InNi2Co (space group P4/mmm)
functional: PBEsol
average DOS within approximately ±0.2 eV of the Fermi level: 1.245 states/eV per atom
⟨vF⟩: 1.953 10⁵ m/s
spin polarization near EF: -60.22 %
C11: 167.4 GPa
C12: 181.0 GPa
C13: 157.6 GPa

Co2PdSi2 (space group P4/mbm), +2.4% biaxial strain in the (100) plane, other dimensions held
functional: TASK
average DOS within approximately ±0.2 eV of the Fermi level: 0.512 states/eV per atom

In5FeY3 (space group P-62m)
functional: PBEsol
remark: not the ground state
average DOS within approximately ±0.2 eV of the Fermi level: 0.825 states/eV per atom
spin polarization near EF: -59.30 %
Voigt–Reuss–Hill shear modulus: 41.86 GPa
Hill-averaged Young's modulus: 105.8 GPa
C11: 123.3 GPa
C12: 43.12 GPa

Cr2TiW2N5 (space group P3m1)
functional: r2SCAN
average DOS within approximately ±0.2 eV of the Fermi level: 0.425 states/eV per atom
spin polarization near EF: 72.95 %
highest spin moment of any atom: 1.688 μB

Al4CuCo3 (space group P3m1), cell parameters taken from Co3CuIn4
functional: optB86b-vdW
remark: doubtful: a control may not isolate what it is meant to, or may not be quite as described
average DOS within approximately ±0.2 eV of the Fermi level: 1.063 states/eV per atom
spin polarization near EF: -56.29 %
highest spin moment of any atom: 1.553 μB

In3AuPt2Y3 (space group P-62m)
functional: PBEsol+SOC
average DOS within approximately ±0.2 eV of the Fermi level: 0.495 states/eV per atom

Mg2In3 (space group R-3m)
functional: WC
average DOS within approximately ±0.2 eV of the Fermi level: 0.367 states/eV per atom

In2NiLu (space group Cmcm), +2.4% biaxial strain in (001), no Poisson relaxation
functional: r2SCAN
average DOS within approximately ±0.2 eV of the Fermi level: 0.398 states/eV per atom
⟨σ∥⟩ (tension positive): 4.373 GPa

Sn2Rh (space group I4/mcm), +1% (110) biaxial strain
functional: PBEsol
average DOS within approximately ±0.2 eV of the Fermi level: 0.407 states/eV per atom
strain energy per atom: 2.292 meV per atom
⟨σ∥⟩ (tension positive): 2.165 GPa

Ga5Ru2Sr (space group Immm), +1.5% shear, axes [010] and [100]
functional: r2SCAN+rVV10
average DOS within approximately ±0.2 eV of the Fermi level: 0.502 states/eV per atom

Ga2NbV2 (space group P4/mbm), uniaxial [110] strain of -2.4%, laterally clamped
functional: v2-sregTM
average DOS within approximately ±0.2 eV of the Fermi level: 0.486 states/eV per atom

ordered La3In0.5Ga0.5 (space group P-6m2), pressurized to 3 GPa
functional: r2SCAN
average DOS within approximately ±0.2 eV of the Fermi level: 1.114 states/eV per atom